Calculations on CaPb2O2Br2 in C2/m, monoclinic with r2SCAN+rVV10 shifted to the HSE06 gap yield a direct absorption onset at α = 1 μm⁻¹ of 3.49 eV, a computed absorption edge offset above Eg of 0.10 eV, a direct absorption onset at α = 10 μm⁻¹ of 4.61 eV, a coefficient of direct absorption for 589 nm light of 0.00 per μm and an ideal solar conversion efficiency of a 0.5 micron thick PV cell without phonon-assisted absorption of 1.2 %.

With DFT (r2SCAN), we obtain for La3Ni4P4O2 in I4/mmm, tetragonal a 3p orbital population per P atom (occupied states) of 3.7, a centroid of the occupied P 3p PDOS (EF = 0) of -4.08 eV, a 2p orbital population per O atom (occupied states) of 4.6 and a centroid of the occupied O 2p PDOS (EF = 0) of -3.72 eV.

With DFT (r2SCAN), we obtain for YCu4 in I4/mmm, tetragonal an avg. Bader vol. (Y) of 14.4 Å³ and an avg. Bader vol. (Cu) of 15.4 Å³.

Calculations on Mn3CuAl4 in P4/mmm, tetragonal with DFT (r2SCAN) yield an avg. Bader vol. (Mn) of 15.7 Å³, an avg. Bader vol. (Cu) of 17.5 Å³ and an avg. Bader vol. (Al) of 11.1 Å³.

With DFT (r2SCAN), we obtain for Na2Cu2Se3 in C2/m, monoclinic a volume-normalized absorption cross section of a small nanosphere in water (400–700 nm) of 14 μm²/μm³ and a volume-normalized absorption cross section of a small nanosphere in water (700–1350 nm) of 13 μm²/μm³.

With r2SCAN+U, we obtain for Na2Ni3Cl8 in R-3m, rhombohedral an energy separation to the next valence band of the same spin of 0.00 eV.

With r2SCAN+rVV10, we obtain for K6Pd3Br4Cl8 in Amm2, orthorhombic a 3p orbital population per Cl atom (occupied states) of 5.6 and an occupied Cl 3p band center relative to the valence band maximum of -2.58 eV.

Calculations on YAuGa2 in Cmcm, orthorhombic with DFT (r2SCAN) yield a mean atoms-in-molecules (AIM) charge on Y of 1.67 e, a mean atoms-in-molecules (AIM) charge on Au of -1.37 e and a mean atoms-in-molecules (AIM) charge on Ga of -0.15 e.